Computed values

compound, symmetry, case, method, remark, result
Sn_4 cluster on a 1T-SnS2 monolayer, -, "lowest form found, unreacted with the surface", rev-vdW-DF2, the same calculation in r2SCAN+rVV10 missed its lab check, binding energy per atom against isolated adatoms (positive if bound) 0.04 eV; energy to detach one atom as an isolated adatom 0.24 eV; energy to split into adsorbed clusters of 2 and 2 atoms 0.59 eV
near-interfacial nitrogen vacancy in the Si3N4/Si(111) system, -, "2.4 Å into the amorphous Si3N4 from interface 1, at a site bonded to 3 Si", TASK, one site in one model; one charge is only metastable; the defect moves or rebonds away from this site; the same calculation in HSE06 missed its lab check, transition level above valence band of Si (0/-1) -0.54 eV
"α-cristobalite SiO2(101) with 4.9 single silanols per nm², after adding 2.5 HCl per nm²", -, "one impact of a neutral 25 eV Ar atom, incident along the normal, on a line that passes 1.64 Å from O 0.3 Å below the top and 1.97 Å from H at the top, slab at 0 K, at the moment of the greatest force on the projectile", r2SCAN+rVV10 on r2SCAN geometries, "not checked against measurements; one trajectory, not a mean", potential energy (relative to the slab at rest and the projectile far away) 13.35 eV
solid W(C8H10O2)(CO)3 (C8H10O2 has SMILES COc1cccc(OC)c1), -, "molecular crystal, space group Pnma, 8 formula units per primitive cell, hypothetical packing copied from the Cr analogue", rev-vdW-DF2, -, mean W-C bond length 2.257 Å; shortest intermolecular O-H contact 2.22 Å; shortest intermolecular C-H contact 2.61 Å; shortest intermolecular C-C contact 3.24 Å; shortest intermolecular W-C contact 4.19 Å
"dissociative attachment reaction e⁻ + Co(SiH3)(CO)4(g) → Co(SiH3)(CO)3⁻(g, rearranged) + CO(g)", -, -, ωB97M-V//ωB97X-D3(BJ), not checked against measurements; the double hybrid and the other functionals disagree, thermochemical threshold energy at 0 K -0.68 eV
a single In adatom on monolayer MoSe2, -, -, PBEsol, the same calculation in r2SCAN+rVV10 missed its lab check on barriers, hopping diffusion barrier in the easiest direction 0.106 eV
"Sr/W co-substituted Hf0.5Zr0.5O2 (monoclinic, P21/c) with cation fractions of 6.25% and 6.25%, respectively", -, "stress-free, one quasi-random Hf14Zr14Sr2W2O64 cell", r2SCAN+rVV10, not checked against measurements, mean optical permittivity 4.83
NH2NH on CO-precovered Ir(111) (7.8 CO/nm²), -, 1.03 nm² cell, rev-vdW-DF2, "this method missed its lab check on clean surfaces; the layer rearranges into a higher form than its reference, and a lower one may exist", formation energy (against NH3(g) and H2(g)) 0.76 eV; change in adsorption energy from the clean surface (positive if weaker) 0.42 eV
bare monoclinic-phase HfO2 (-111) substrate, -, "C atom (bonded to 3 H and Al, and to Hf of the surface) of intact adsorbed AlMe2(OiPr), coverage 0.76 per nm²", r2SCAN ΔSCF on r2SCAN+rVV10 geometries, not checked against measurements, core-level C 1s binding-energy shift (relative to C bonded to 3 H and Al in gaseous AlMe2(OiPr)) -0.78 eV; initial-state part of the C 1s shift (relative to C bonded to 3 H and Al in gaseous AlMe2(OiPr)) 0.55 eV; final-state (screening) part of the C 1s shift (relative to C bonded to 3 H and Al in gaseous AlMe2(OiPr)) -1.33 eV
Mo vacancy near the interface of amorphous SiO2 on monolayer MoS2, -, "3.1 Å into the monolayer MoS2 from interface 2, at a site bonded to 6 S", HISS, one site in one model; the carrier is trapped on other atoms nearby; the same calculation in HSE06 missed its lab check, transition level above valence band of monolayer MoS2 (-1/-2) 1.59 eV
clean alpha-Al2O3 (0001), -, "ordered monolayer of the carboxylic acid C7H5F9O2 (R-COOH → RCOO* + H*, R = 1H,1H,2H,2H-perfluorohexyl, H* on a surface anion), 3.41 molecules per nm², 2 per cell", BEEF-vdW on rev-vdW-DF2 geometries, this kind of calculation missed its lab check; such changes were mostly too negative, "change in work function on coating (the step in the vacuum level, with no band bending) 0.98 eV"
Zn2SnO4, P4122, Co on Sn's site, HSE06, a charge may not be stable; this method missed its lab check on levels, zero phonon line (electron capture at charge 0) 1.72 eV; relaxation energy (electron capture at charge 0) 0.68 eV; mean phonon energy (electron capture at charge 0) 68 meV; lower bound on the Huang Rhys factor (electron capture at charge 0) 10.0; classical barrier to nonradiative capture (electron capture at charge 0) 0.39 eV; emission peak if radiative (electron capture at charge 0) 1.04 eV
non-crystalline Ga-Zn oxide of metal composition Ga:Zn = 1:2, -, "Ga atom (bonded to 4 O; 3.47 Å from the defect) at interstitial H (charge -1; as a hydroxyl; nearest metals Ga at 2.3 Å, Zn at 2.4 Å, Zn at 2.6 Å, Zn at 2.7 Å and Zn at 3.0 Å)", HSE06 on r2SCAN geometries, "such values missed their lab check; a learned potential made the glass; metals trap two of the electrons, and in HSE06 such forms are almost never as stable as charge +1; includes a lasting rearrangement of the glass", quadrupole coupling C_Q of ⁷¹Ga 15.1 MHz
AlN, -, "interstitial oxygen atom, net spin 0 μB at charge 0 and 1 μB at charge -1", HSE06, one charge is never the lowest (negative U); one vibration describes it poorly; such values missed their lab check, "Huang Rhys factor (charge 0, from the geometry of charge -1) 67; effective phonon energy (charge 0, along the 0/-1 configuration coordinate) 39 meV; effective phonon energy (charge -1, along the 0/-1 configuration coordinate) 53 meV; emission width at 0 K (hole capture at charge -1) 0.56 eV"
HfZrO4, Pc, "La on Hf's site next to Y on Zr's site, an ordered alloy, in its lowest form at each charge", HSE06, the pair may not be bound; not checked against measurements, "lowest principal value of the elastic dipole (positive if it expands the crystal) (charge -2, Fermi level at the valence band top) 22.0 eV; middle principal value of the elastic dipole (positive if it expands the crystal) (charge -2, Fermi level at the valence band top) 28.9 eV; highest principal value of the elastic dipole (positive if it expands the crystal) (charge -2, Fermi level at the valence band top) 39.1 eV"
gas-phase dissociative ionization e⁻ + V(O)Et3 → VEt3⁺ (rearranged) + O + 2 e⁻, -, -, PBE0-D3(BJ)//ωB97X-D3(BJ), not checked against measurements, thermochemical threshold energy at 0 K 12.48 eV